| compound | symmetry | case | method | remark | result | experiment |
|---|---|---|---|---|---|---|
| zirconium indium carbide Zr2InC | R-3m | neutral Zr antisite on the In site, vs. pure elements, 52 atoms/cell | r²SCAN | - | defect formation enthalpy ΔH_f 1.61 eV | - |
| S1 Si1 Zr1 | P4/nmm | substitutional As on the Si site, sublattice concentration 1/8 | LDA | doubtful: it includes the strain energy of another functional's geometry | substitutional energy 0.23 eV | - |
| SnSTe | R3m | - | SCAN | - | N(E) within ~0.4 eV of E_F 0.254 states/eV per atom | - |
| intermetallic IrCo2Pt | P4/nmm | - | MACE-MPA-0 (machine-learned potential) | - | mean atomic volume 13.2 Å3/atom | - |
| intermetallic Zr2RhNi6 | C2/m | (001)-oriented surface, film 6.0 angstroms in thickness | BEEF-vdW | doubtful: it includes the strain energy of another functional's geometry | surface energy 2.20 J m-2 | - |
| rhodium nickel indium carbide Rh2NiInC | P4/mmm | neutral In vacancy, vs. pure elements, 30 atoms/cell | PET-OMat-S (machine-learned potential) | - | defect formation enthalpy ΔH_f 1.49 eV | - |
| NaCuZnSnS4 | I-4 | - | GGA-PBEsol | - | conduction-band effective mass 0.14 mₑ | - |
| Ba1 Mn1 P2 Se8 | P-3 | (10-10)-oriented surface, film 15.8 angstroms in thickness | HSE | - | maximum spin magnetic moment on a single atom 3.889 Bohr magnetons | - |
| hafnium tantalum silicide Hf2TaSi2 | - | (100) slab, with a thickness of about 14 Å, orientation given in the ordered crystal's own axes | r²SCAN | - | N(E) within ~0.2 eV of E_F 0.622 states/eV per atom | - |
| copper cadmium gallium telluride CuCd2GaTe4 | I-42m | - | GGA-PBEsol | - | mean atomic volume 30.4 Å3/atom | - |
| C3 N6 Y2 | C2/m | - | HLE16 | - | mean electronic dielectric constant ε_∞ 4.092; mean long-wavelength refractive index 2.023 | - |
| intermetallic TaMnCo2 | Fm-3m | neutral Ta vacancy, vs. pure elements, 32 atoms/cell | GGA-PBEsol | - | defect formation enthalpy ΔH_f 3.00 eV | - |
| intermetallic PdIn6 | P4/mmm | neutral In vacancy (site 2 of 3), 28-atom supercell | AM05 | - | N(E) within ~0.4 eV of E_F 0.466 states/eV per atom | - |
| Cl1 F2 Ge1 K1 | P21/m | - | SevenNet-0+D3(BJ) (machine-learned potential) | - | ΔE_f -2.18 eV atom⁻¹ | - |
| Y5ScSb6 | C2/m | - | HSE | - | N(E) within ~0.4 eV of E_F 0.095 states/eV per atom | - |
| Mg4Ce2PtCu | Amm2 | - | HSE | doubtful: it includes the strain energy of another functional's geometry | ΔE_f -0.61 eV atom⁻¹ | - |
| Cd2 K1 Mg6 P6 Rb1 | Fmm2 | - | HSE | - | enthalpy of mixing ΔH_mix from the Pmm2 end members KMg3CdP3 and RbMg3CdP3 0.334 meV atom⁻¹ | - |
| scandium hafnium palladium silicide ScHfPd4Si2 | Amm2 | substitutional As on the Si site (next to 6 Pd and 3 Sc), sublattice concentration 1/8 | GGA-PBEsol | - | N(E) within ~0.4 eV of E_F 0.472 states/eV per atom | - |
| InWO4F | C2/m | neutral O vacancy (site 1 of 3), 42-atom cell, from the pure elements | r²SCAN | - | defect formation enthalpy ΔH_f 4.71 eV | - |
| As1 Fe1 Se1 | P21/c | (100)-oriented surface, film 10.7 angstroms in thickness | GGA-PBEsol | - | computed minimum direct band gap 0.299 eV | bulk As1 Fe1 Se1 (arsenopyrite type, P21/c): band gap 0.6 eV (ceramic, thermal gap, from data at 600-900 K, resistivity versus temperature) |
| intermetallic La5IrGa2 | Pbam | (100)-oriented surface, film 15.8 angstroms in thickness | HSE | doubtful: it includes the strain energy of another functional's geometry | surface energy 0.72 J m-2 | - |
| intermetallic NbPd | C2/m | (100)-oriented surface, film 4.5 angstroms in thickness | r²SCAN | - | surface energy 1.85 J m-2 | - |
| O7 P2 Si1 | P21/c | substitutional Bi on the Si site, sublattice concentration 1/4 | r2SCAN+D3(BJ) | - | net spin magnetic moment per cell 1 Bohr magnetons; maximum spin magnetic moment on a single atom 0.194 Bohr magnetons | - |
| calcium zirconium lead oxide Ca2ZrPbO6 | R3 | substitutional Se on the O site (site 1 of 2), sublattice concentration 1/24 | PBEsol0 | - | computed maximum gap around the Fermi energy 3.407 eV; computed energy gap between occupied and unoccupied states 3.407 eV | - |